1. unsupported 6-cation-layer (001) slab cleaved from ferroelectric o-HfO2 (Pca21), bulk polarization along c, N in place of O on the positive termination and H⁺ bound to the negative one, 1 of each per 26 Å² cell: r2SCAN on r2SCAN+rVV10 geometries (remark: not checked against measurements; sensitive to the arrangement of H) E_vac(P+ face) − E_vac(P− face) 0.55 eV
2. a free-standing (001) film of 6 cation layers cut from polar orthorhombic (Pca21) ZrO2, polar axis c, with 2 H2O taken up on each face per 27 Å² cell, faces named by its polarization as cut: PBEsol on r2SCAN+rVV10 geometries (remark: not checked against measurements; the film left that phase as it relaxed, and what it became depends on the search; sensitive to the arrangement of H) E_vac(P+ face) − E_vac(P− face) -0.34 eV